First-principles data

We ran r2SCAN+rVV10 on the reaction H(surface) + HCl(g) → Cl(surface) + H2(g) on Ge(111):H (one H per top Ge atom) after 0.8 nm⁻² of the H is displaced by Cl (lateral cell area of 1.25 nm²) (remark: this method missed its lab check on metals) and found that its coverage-averaged reaction energy, 0 → this coverage is -0.75 eV.

When the reaction O(surface) + 2 HCl(g) → 2 Cl(surface) + H2O(g) on Cl-substituted α-Al2O3(0001) (initially bare, 5.1 O replaced per nm², 2 Cl per replaced O) (lateral cell area of 1.37 nm²) is calculated with rev-vdW-DF2//r2SCAN+rVV10 (remark: not checked against measurements; a rebuilt layer, which a real surface needn't reach), the mean ΔE_rxn from 2.9 nm⁻² up to this coverage is 0.19 eV.

When the reaction NH3(g) → N(surface) + 3/2 H2(g) on N adsorbed on clean Rh(111), coverage 5.4 nm⁻² (lateral cell area of 0.75 nm²) is calculated with r2SCAN+rVV10 (remark: this method missed its lab check; r2SCAN+rVV10's magnetism here may be an artefact), the coverage-averaged reaction energy, 0 → this coverage is 0.55 eV.

We ran RPBE//r2SCAN+rVV10 on the reaction HCl(g) → HCl(surface, split or whole) on initially bare Si(111), with adatoms and rest atoms (2×2), after adsorbing 5.9 HCl per nm² (1.53 nm² cell) (remark: r2SCAN+rVV10 missed its lab check on metals; a rebuilt layer, which a real surface needn't reach) and found that its coverage-averaged reaction energy, 0 → this coverage is -1.74 eV and its mean ΔE_rxn from 3.9 nm⁻² up to this coverage is -1.02 eV.